At the r2SCAN+rVV10 level, orthorhombic Cs2Hf11TaTe8 (Cmmm) shows a ΔHf of -0.7 eV per atom.
At the r2SCAN meta-GGA level, InAl2Cl7 (C2) shows a ΔHf of -1.6 eV per atom.
According to r2SCAN+rVV10, orthorhombic Rh5Ge2Bi (Pbam) has a ΔHf of -0.2 eV per atom.
At the r2SCAN meta-GGA level, orthorhombic BaYCuSe3 (Cmcm) shows a ΔHf of -1.8 eV per atom.
According to r2SCAN meta-GGA, Ni2In2Ga (P-3m1) has a ΔHf of -0.3 eV per atom.
According to r2SCANh, tetragonal ThTe4 (P4/nbm) has a ΔHf of -0.9 eV per atom.
At the r2SCAN meta-GGA level, hexagonal LuYO3 (P6_3/mmc) shows a ΔHf of -3.8 eV per atom.
At the r2SCAN+rVV10 level, hexagonal BaNb3Te3 (P6_3/m) shows a ΔHf of -0.9 eV per atom.
According to r2SCAN+rVV10, monoclinic InSeCl (P2_1/c) has a ΔHf of -1.0 eV per atom.
According to r2SCAN meta-GGA, triclinic Ag4AuRu3(SO4)8 (P-1) has a ΔHf of -1.1 eV per atom.
According to r2SCAN meta-GGA, triclinic WMo2GaSi5 (P1) has a ΔHf of -0.3 eV per atom.
According to r2SCAN meta-GGA, orthorhombic DyCoSi (Pnma) has a ΔHf of -0.7 eV per atom.
At the r2SCAN meta-GGA level, tetragonal Ca2MgPd13Si2 (P4/mmm) shows a ΔHf of -0.6 eV per atom.
According to r2SCAN meta-GGA, Cu3Sc2AlO6 (R-3c) has a ΔHf of -2.5 eV per atom.
According to r2SCAN meta-GGA, orthorhombic NaTiVO4 (Pnma) has a ΔHf of -2.8 eV per atom.
According to r2SCAN meta-GGA, orthorhombic Mg15TeSe2S12 (Imm2) has a ΔHf of -1.6 eV per atom.